Formula & Space group & Theory & Remark & Result \\
\hline
Ba4TlIn3Sb4 (barium thallium indium antimonide) & Cm, No. 8 & AK13 & - & hole mass (harmonic mean over directions) 0.572 m_e \\
Y2In2SeS5 & P1, No. 1 & HSE & doubtful: it includes the strain energy of another functional's geometry & energy of mixing from YInSe3 and YInS3 in the R3c structure 3.321 meV/atom \\